Computed values

According to r2SCAN+D3(BJ)-ATM, VWSe₃Te (space group P3m1) has a net magnetization of 0.16 μ_B/atom.